Simulation summary

SG4 gives NiPd2Zn3 (space group P4/mmm) a density of states within about 0.4 eV of the Fermi level of 0.293 states/eV per atom.

r2SCAN predicts that neutral Ga on the Ni site (Ga_Ni) (site 2 of 5) in tetragonal CrNi₁₄Ga (space group P4/mmm, no. 123) (calculated in a cell of 32 atoms) has a density of states within about 0.4 eV of the Fermi level of 1.034 states/eV per atom, a spin polarisation near the Fermi level of -39.04 %, a net spin moment of the cell of 19.65 μB and a largest spin moment on one atom of 2.632 μB.